Computed values

We ran DFT (LDA) on a neutral Zr(i) center in tetragonal intermetallic Ca2ZrPd9 in P4/mmm (simulation box of 24 atoms) (remark: doubtful: the cell, or its vacuum, may be too small for this result) and found that its near-Fermi-level density of states (DOS, window half-width ≈ 0.4 eV) is 0.450 states/eV per atom.

When Sc3Se in I-4 is calculated with HISS, the near-Fermi-level density of states (DOS, window half-width ≈ 0.4 eV) is 0.784 states/eV per atom.